DFT results

indium gallium zinc oxide (InGaZnO$_4$), O primary knock-on atom (PKA), layered, Ga/Zn-ordered structure, axes b < a < c, bonded to 1 Ga and 3 In, 182-atom cell at 0 K, kicked along [-1 0.76 0.51], 20° from pointing at a bonded neighbour, on a line that passes 0.8 Å from the In atom 2.1 Å ahead by r2SCAN molecular dynamics (remark: not checked against measurements; may depend on the k-points and the cell's size) -> total formation energy of the relaxed defects left by a recoil of 29.7 eV 6.12 eV